Simulation summary

| Compound | Functional | Remark | Thermochemical threshold Eth(0 K) [eV] |
|---|---|---|---|
| gas-phase dissociative ionization e⁻ + AlHMe → AlH + CH3⁺ + 2 e⁻ | ωB97M-V//ωB97X-D3(BJ) | not checked against measurements | 11.57 |
| gas-phase DEA pathway from Cu(OH)2 to the fragment anion OH⁻ and its neutral counterpart Cu(OH) | B2GP-PLYP-D3(BJ)//ωB97X-D3(BJ) | not checked against measurements; the double hybrid and the other functionals disagree | 0.55 |
| dipolar dissociation (DD) channel e⁻ + NHCl2 → Cl⁻ + [NHCl]⁺ + e⁻ (gas phase) | r2SCAN-D4//ωB97X-D3(BJ) | not checked against measurements; a ground state's spin is unsure | 8.66 |
| gas-phase dissociative ionization e⁻ + MoMeF3 → MoMeF2 + F⁺ + 2 e⁻ | r2SCAN-D4//ωB97X-D3(BJ) | not checked against measurements | 22.75 |